Calculated properties

Within r2SCAN ΔSCF on r2SCAN+rVV10 geometries, a surface O atom (bonded to Si, and to Zr of the adsorbate; 0.3 Å below the adsorbate-free surface's top heavy atom) beside the adsorbed product of the step O-Zr(NMe2)3* → O-ZrH(NMe2)2* + MeN=CH2 (earlier: Zr(NMe2)4 binds at O-H and loses NMe2 as HNMe2) on (101)-oriented α-cristobalite SiO₂ with a single-silanol surface concentration of 4.9 × 10¹⁴ cm⁻² (surface coverage 0.61 nm⁻²) (remark: its lab check passed, but had no case like this; the product may have lower forms) is found to have an O 1s BE (vs. E_vac of the adsorbate-free surface, one-point calibration to experiment) of 536.40 eV, an O 1s BE shift from the substrate signal of -1.57 eV, an O 1s CLS in the initial-state approximation, relative to the substrate peak of -0.86 eV and a final-state contribution to the O 1s core-level shift relative to the substrate peak of -0.71 eV.
A surface O atom (bonded to H and 2 Ir; donating an H bond to F; 0.4 Å above the adsorbate-free surface's top heavy atom) beside reacted HF (split into F (on Ir) and H (on O)) on (111) surface of iridium with 25% of its fcc hollows occupied by oxygen in a 2×2 superstructure (surface coverage 0.98 nm⁻²) was studied in RPBE ΔSCF on r2SCAN+rVV10 geometries (remark: its lab check passed, but had no case like this; other products may be lower), where its BE(O 1s) relative to the Fermi edge with single-line experimental calibration equals 530.39 eV.
Within RPBE ΔSCF on r2SCAN+rVV10 geometries, an O atom (bonded to C, and to Ti of the surface; accepting an H bond from O) of intact adsorbed hexafluoroacetylacetone (enol) on TiN(111) with a complete O monolayer at the would-be N positions and 1/3 ML of H bound to O (surface coverage 1.08 nm⁻²) (remark: its lab check passed, but had no case like this; an idealized termination; a bond of the surface opens) is found to have a BE(O 1s) relative to the Fermi edge with single-line experimental calibration of 531.45 eV.
An O atom (in C2F3O2; bonded to C, and to Al of the surface) of the adsorbed product of the step OH* + CF3COOH → O2CCF3* + H2O on hydroxyl-covered (0001) face of alpha-Al₂O₃ bearing 15.3 bridged OH groups per square nanometre (surface coverage 0.73 nm⁻²) was studied in PBEsol ΔSCF on r2SCAN+rVV10 geometries (remark: its lab check passed, but had no case like this; the product may have lower forms), where its O 1s BE (vs. E_vac of the adsorbate-free surface, one-point calibration to experiment) equals 536.79 eV and its O 1s BE shift from the substrate signal equals 2.45 eV.
A surface O atom (bonded to H and 2 La, and to Hf of the adsorbate; level with the adsorbate-free surface's top heavy atom) beside the adsorbed product of the step O-H* + O-Hf(NEtMe)3* → (O)2Hf(NEtMe)2* + HNEtMe (earlier: Hf(NEtMe)4 binds at O-H and loses NEtMe as HNEtMe) on hydroxyl-covered hexagonal La₂O₃(0001) bearing 10.0 OH groups per square nanometer (surface coverage 0.83 nm⁻²) was studied in HSE06 ΔSCF on r2SCAN+rVV10 geometries (remark: its lab check passed, but had no case like this; one of several forms of this termination; the surface is metastable, as it has a lower form; the product may have lower forms; a little less sure, as it converged slowly), where its O 1s BE (vs. E_vac of the adsorbate-free surface, one-point calibration to experiment) equals 534.88 eV.
Within r2SCAN ΔSCF, an O atom (bonded to 1 Ti at 1.98 Å and 2 Zr at 2.08 to 2.17 Å; 0.9 Å from the defect's centre; 2.0 Å into the monoclinic ZrO2(010) from the electrode's outer plane) at an O vacancy (2.0 Å into the monoclinic ZrO2(010) from the electrode's outer plane) in a stack of monoclinic ZrO2(010) between TiN(001) electrodes with 5.5 more O per nm² (remark: atoms' shifts narrowly missed their lab check; one small model of the interface; includes a wider rearrangement of the stack; atoms move off their sites; the defect has rebonded away from its first site; the oxide's binding energies are probably too high) is found to have an O 1s XPS peak position in binding energy (EF = 0, calibrated to one measured peak) of 530.31 eV.
An O atom (bonded to 3 Al at 1.75 to 1.88 Å; 3.6 Å into the amorphous Al2O3 from the electrode's outer plane) in a stack of amorphous Al₂O₃ capacitor with TiN(001) electrodes and 5.2 excess O atoms per nm² was studied in r2SCAN ΔSCF (remark: atoms' shifts narrowly missed their lab check; one small model of the interface; the stack has a lower, rebuilt form; the oxide's binding energies are probably too high), where its O 1s XPS peak position in binding energy (EF = 0, calibrated to one measured peak) equals 530.00 eV.
An O atom (bonded to 1 Al at 1.77 Å and 2 Hf at 2.12 to 2.16 Å; bonded to the added Al; 2.1 Å into the amorphous HfO2 from the electrode's outer plane) at Al on Ti's site (0.9 Å outside the electrode's outer plane) in a stack of amorphous HfO₂ capacitor with TiN(001) electrodes and 5.2 excess O atoms per nm² was studied in r2SCAN ΔSCF (remark: atoms' shifts narrowly missed their lab check; one small model of the interface; the stack has a lower, rebuilt form; includes a wider rearrangement of the stack; atoms move off their sites; the oxide's binding energies are probably too high), where its O 1s XPS peak position in binding energy (EF = 0, calibrated to one measured peak) equals 530.07 eV.
Within RPBE ΔSCF on r2SCAN+rVV10 geometries, an O atom (bonded to H and O, and to Si of the surface) of intact adsorbed H2O2 on clean (010) face of orthorhombic NiSi (Pnma, shortest axis b) (surface coverage 0.89 nm⁻²) (remark: its lab check passed, but had no case like this; the thin slab distorts; the surface is metastable, as it has a lower form; at best metastable, as a reacted form is lower) is found to have a BE(O 1s) relative to the Fermi edge with single-line experimental calibration of 533.49 eV.
A surface O atom (bonded to Hf, and to Hf of the adsorbate; level with the adsorbate-free surface's top heavy atom) beside the adsorbed product of the step O-H* + Hf(NMe2)4 → O-Hf(NMe2)3* + HNMe2 on amorphous HfO2 with 6.7 OH per nm² (coverage 0.84 per nm²) was studied in HSE06 ΔSCF on r2SCAN+rVV10 geometries (remark: its lab check passed, but had no case like this; one small patch, and a learned potential made the glass; the product may have lower forms), where its O 1s BE (vs. E_vac of the adsorbate-free surface, one-point calibration to experiment) equals 534.45 eV and its O 1s BE shift from the substrate signal equals 0.10 eV.
An O atom (in OH; bonded to H, and to Si of the surface; one of 2 alike) of reacted H2O2 (split into 2 × OH (on Si)) on hydrogen-passivated Si(111) surface with one H per outermost Si atom (surface coverage 0.87 nm⁻²) was studied in r2SCAN ΔSCF on r2SCAN+rVV10 geometries (remark: other products may be lower), where its O 1s BE (vs. E_vac of the adsorbate-free surface, one-point calibration to experiment) equals 536.64 eV.
The mean line of the regular O atoms inside the amorphous SiO2 in a stack of nitrided SiO₂ film on the Si(110) substrate was studied in PBEsol ΔSCF on HSE06 geometries (remark: one small model of the interface), where its XPS binding energy of O 1s from the silicon valence-band edge, calibrated to a single measured peak equals 532.49 eV.
An O atom (bonded to C, and to Si of the surface; accepting an H bond from O) of intact adsorbed acetylacetone (enol) on clean CoSi₂(111) surface with Si–Co–Si trilayer termination (surface coverage 0.91 nm⁻²) was studied in RPBE ΔSCF on r2SCAN+rVV10 geometries (remark: its lab check passed, but had no case like this), where its BE(O 1s) relative to the Fermi edge with single-line experimental calibration equals 531.22 eV.
Within r2SCAN ΔSCF on r2SCAN+rVV10 geometries, a surface O atom (bonded to 5 Mg, and to Si of the adsorbate; 0.2 Å above the adsorbate-free surface's top heavy atom) beside intact adsorbed SiH3(NiPr2) on clean MgO(100) (surface coverage 0.71 nm⁻²) (remark: its lab check passed, but had no case like this) is found to have an O 1s BE (vs. E_vac of the adsorbate-free surface, one-point calibration to experiment) of 535.25 eV, an O 1s BE shift from the substrate signal of 1.38 eV, an O 1s CLS in the initial-state approximation, relative to the substrate peak of 1.46 eV and a final-state contribution to the O 1s core-level shift relative to the substrate peak of -0.08 eV.
Within PBEsol ΔSCF on r2SCAN+rVV10 geometries, an O atom (bonded to C and Si; one of 2 alike) of gaseous dimethoxydimethylsilane (SiMe2(OMe)2) (isolated molecule) is found to have an O 1s core ionization energy (vacuum-level reference, calibrated using one measured peak) of 537.80 eV and an O 1s CLS relative to O coordinated to 2 H in an isolated H₂O molecule of -2.10 eV.
A surface O atom (bonded to 3 Ru, and to Si of the adsorbate; 0.2 Å above the adsorbate-free surface's top heavy atom) beside reacted SiH(NMe2)3 (split into C6H18N3Si (on O) and H (on Ru)) on Ru(0001)-(2×2) with 0.25 ML of O in hcp sites (surface coverage 0.99 nm⁻²) was studied in RPBE ΔSCF on r2SCAN+rVV10 geometries (remark: its lab check passed, but had no case like this; other products may be lower), where its BE(O 1s) relative to the Fermi edge with single-line experimental calibration equals 531.31 eV.
Within PBEsol ΔSCF on r2SCAN+rVV10 geometries, an O atom (bonded to 3 W of the surface; one of 4 alike) of reacted RuO4 (split into Ru (on W) and 4 × O (on W)) on uncovered (110) face of tungsten (surface coverage 0.88 nm⁻²) (remark: its lab check passed, but had no case like this; other products may be lower) is found to have a BE(O 1s) relative to the Fermi edge with single-line experimental calibration of 530.70 eV.
Within PBEsol ΔSCF on r2SCAN+rVV10 geometries, a surface O atom (bonded to 2 H and Al; donating an H bond to Cl, donating an H bond to O; 0.1 Å above the adsorbate-free surface's top heavy atom) beside reacted SiCl4 (split into Cl3Si (on O) and Cl (with no bond to the surface)) on AlN(10-10), with one OH on each top Al and one H on each top N (coverage 1.08 per nm²) (remark: its lab check passed, but had no case like this; the surface is metastable, as it has a lower form; other products may be lower) is found to have an O 1s BE (vs. E_vac of the adsorbate-free surface, one-point calibration to experiment) of 538.24 eV.
A surface O atom (bonded to 3 Mo, and to W of the adsorbate; 0.1 Å above the adsorbate-free surface's top heavy atom) beside intact adsorbed WF6 on (110) surface of molybdenum with a 2×1 superstructure of oxygen in threefold hollows at half-monolayer coverage (surface coverage 0.89 nm⁻²) was studied in PBEsol ΔSCF on r2SCAN+rVV10 geometries (remark: its lab check passed, but had no case like this), where its BE(O 1s) relative to the Fermi edge with single-line experimental calibration equals 531.50 eV.
Within LAK ΔSCF on r2SCAN geometries, an O atom (bonded to 1 Ta at 1.72 Å; 4.0 Å into the amorphous Ta2O5 from the electrode's outer plane) in a stack of TiN(001)/amorphous Ta₂O₅/TiN(001) (remark: atoms' shifts narrowly missed their lab check; one small model of the interface; the oxide's binding energies are probably too high) is found to have an O 1s XPS peak position in binding energy (EF = 0, calibrated to one measured peak) of 530.24 eV.
Within r2SCAN ΔSCF, an O atom (bonded to 2 Al at 1.75 to 1.83 Å and 1 Mo at 2.17 Å; bonded to the added Mo; 3.7 Å into the amorphous Al2O3 from the electrode's outer plane) at Mo on Al's site (1.9 Å into the amorphous Al2O3 from the electrode's outer plane) in a stack of Mo(110)/amorphous Al₂O₃/Mo(110) with an excess of 6.2 O atoms nm⁻² (remark: atoms' shifts narrowly missed their lab check; one small model of the interface; the stack has a lower, rebuilt form; includes a wider rearrangement of the stack; the oxide's binding energies are probably too high) is found to have an O 1s XPS peak position in binding energy (EF = 0, calibrated to one measured peak) of 530.65 eV.
Within PBEsol ΔSCF on r2SCAN+rVV10 geometries, an O atom (in O3Ru; bonded to Ru, and to Al and Ru of the surface) of reacted RuO4 (split into O2Ru (on Al and Ru) and 2 × O (on Al and Ru)) on clean RuAl(110) (surface coverage 1.00 nm⁻²) (remark: its lab check passed, but had no case like this; other products may be lower) is found to have a BE(O 1s) relative to the Fermi edge with single-line experimental calibration of 530.25 eV.
Within PBEsol ΔSCF on r2SCAN+rVV10 geometries, a surface O atom (bonded to Zn and Ga, and to Si of the adsorbate; 0.4 Å below the adsorbate-free surface's top heavy atom) beside reacted SiH(NMe2)3 (split into C6H18N3Si (on O) and H (on Ga)) on amorphous InGaZnO4 with 6.9 OH per nm² (coverage 0.86 per nm²) (remark: its lab check passed, but had no case like this; one small patch, and a learned potential made the glass; the surface is metastable, as it has a lower form; other products may be lower) is found to have an O 1s BE (vs. E_vac of the adsorbate-free surface, one-point calibration to experiment) of 536.06 eV and an O 1s BE shift from the substrate signal of 1.42 eV.
A surface O atom (bonded to 2 Zr, and to Hf of the adsorbate; level with the adsorbate-free surface's top heavy atom) beside the adsorbed product of the step Hf(NEtMe)4 → Hf(NEtMe)3* + NEtMe* on bare monoclinic ZrO2(-111) (coverage 0.75 per nm²) was studied in r2SCAN ΔSCF on r2SCAN+rVV10 geometries (remark: its lab check passed, but had no case like this; the product may have lower forms), where its O 1s BE (vs. E_vac of the adsorbate-free surface, one-point calibration to experiment) equals 534.82 eV, its O 1s BE shift from the substrate signal equals -0.33 eV, its O 1s CLS in the initial-state approximation, relative to the substrate peak equals -0.45 eV and its final-state contribution to the O 1s core-level shift relative to the substrate peak equals 0.12 eV.